DFT results

Q: What does WC give for Ni4PtFe [P3m1, No. 156]?
A: The density of states within about 0.4 eV of the Fermi level is 1.269 states/eV per atom, the spin polarisation near the Fermi level is -61.95 % and the largest spin moment on one atom is 2.576 μB.